Calculated properties

formula, space group, system, functional, remark, result
WN, Pm-3m, "O trapped at a vacancy of W, O next to 3 W, host N displaced off the lattice sites", DFT-r2SCAN, -, closest O-W contact 2.03 Å; O–vacancy distance (vacancy on the nearest ideal N site) 0.07 Å; d(O–nearest vacant W site) 2.1 Å
O at the Σ5 (310)[001] symmetric tilt boundary in body-centred cubic W, -, "at interstitial sites, 3.15 atoms nm⁻² of solute", DFT-r2SCAN, the solute changed the boundary's structure, "min. O-W interatomic distance, d_min 2.00 Å; Q_Bader of solute O -1.29 e; normal expansion relative to the clean grain boundary 0.17 Å"